Computed values

Q: What does r2SCAN give for the complex formed by an arsenic vacancy and a tellurium dopant on an arsenic site in zincblende AlAs (net charge 0 e) (remark: leaves out electrons in basins with no nucleus)?
A: The q_Bader(As) for one atom 6.1 Å from the defect center is -1.98 e.

Q: What does r2SCAN on rescaled PBEsol geometries give for a substrate-free layer, 3 nm thick, parallel to the (111) plane of Co (Fm-3m) (15 atomic layers thick, [1-21] transport direction, T = 300 K) (remark: not checked against measurements)?
A: The ballistic-limit G/W (chemical potential shift Δμ = -0.2 eV) is 42.5 G₀/nm, the ballistic-limit G/W (chemical potential shift Δμ = -0.1 eV) is 42.3 G₀/nm, the ballistic-limit G/W (chemical potential shift Δμ = +0.1 eV) is 42.4 G₀/nm and the ballistic-limit G/W (chemical potential shift Δμ = +0.2 eV) is 43.7 G₀/nm.

Task: estimate the HSE06 result for the complex formed by interstitial nitrogen and a hafnium dopant on an aluminum site in w-AlN (most favourable atomic arrangement for each defect charge) (remark: not checked against measurements).
Answer: hydrostatic strain-induced shift in formation energy for charge state q = +1 at ΔV/V = -1.5%, with EF at the valence band maximum 346 meV, hydrostatic strain-induced shift in formation energy for charge state q = +1 at ΔV/V = +1.5%, with EF at the valence band maximum -344 meV, formation energy at -2% (001) biaxial strain relative to the unstrained crystal, charge state +1, Fermi level at the valence band maximum 777 meV, formation energy at +2% (001) biaxial strain relative to the unstrained crystal, charge state +1, Fermi level at the valence band maximum -729 meV, strain-induced shift in formation energy for the lowest-energy defect orientation, uniaxial stress along [100], -1% strain, q = +1, EF = E_VBM 60 meV and strain-induced shift in formation energy for the lowest-energy defect orientation, uniaxial stress along [100], +1% strain, q = +1, EF = E_VBM -170 meV

Task: estimate the PBEsol ΔSCF on r2SCAN+rVV10 geometries result for a surface Hf atom (bonded to 6 O, and to Cl of the adsorbate; 1.0 Å below the adsorbate-free surface's top heavy atom) beside reacted TaCl5 (split into Cl4Ta (on Hf and O) and Cl (on Hf)) on pristine (001) facet of m-HfO2 (coverage = 0.95/nm2) (remark: its lab check passed, but had no case like this; the surface is metastable, as it has a lower form; its calibration, in a metal, may not carry over; other products may be lower; less sure for a transition metal in a compound).
Answer: EB(Hf 4f7/2) (adsorbate-free surface E_vac = 0, calibrated to one experimental line) 22.06 eV

Q: What does optB86b-vdW on r2SCAN geometries give for vacancy-mediated migration of iridium in NbSi2 (P6222) (substituting for Si, as a complex with a vacant Si site) (remark: the same calculation in r2SCAN missed its lab check)?
A: The Q at fixed vacancy concentration is 0.38 eV.

Task: estimate the r2SCAN on HSE06 geometries result for an interstitial ruthenium atom in 4H-SiC (P63mc) (4H polytype, charge -1, spin 1/2, about C1 symmetry, nucleus: Si with 4 C at 1.76 to 1.90 Å, 3.81 Å from the atom with the most spin) (remark: the isotropic part lacks core polarization).
Answer: ²⁹Si isotropic hf coupling (Axx + Ayy + Azz)/3 -34.5 MHz and ²⁹Si anisotropic HFCC A_aniso (A∥ = A_iso + 2A_aniso) -2.10 MHz

Task: estimate the PBEsol on rescaled r2SCAN geometries result for an extra Ar atom in amorphous TaN (in one cell, at the highest saddle of the easiest endless path, with nearby atoms Ta 2.41, Ta 2.43, N 2.45, Ta 2.47, N 2.48, N 2.56, Ta 2.57, N 2.60 Å away, without zero-point energy) (remark: not checked against measurements; a saddle's energy may be too low, if the glass itself settled; for H in metallic glasses such barriers are mostly above the measured ones; a learned potential made the glass).
Answer: permeation activation energy per atom relative to Ar gas 8.28 eV and Ea,diff 5.26 eV

Q: What does r2SCAN on HSE06 geometries give for the complex formed by a tantalum dopant on a hafnium site and a lanthanum dopant on a zirconium site in HfZrO4 (Pc) (polar orthorhombic phase, Hf and Zr in alternate (001) planes, charge +1, spin 1/2, about C1 symmetry, nucleus: Hf with 7 O at 2.02 to 2.28 Å, 4.02 Å from the atom with the most spin) (remark: a lower, rearranged state exists; the isotropic part lacks core polarization)?
A: The ¹⁷⁷Hf isotropic hyperfine parameter a_iso is 11.9 MHz and the axial part (A∥ − A_iso)/2 of the ¹⁷⁷Hf hyperfine tensor is 5.14 MHz.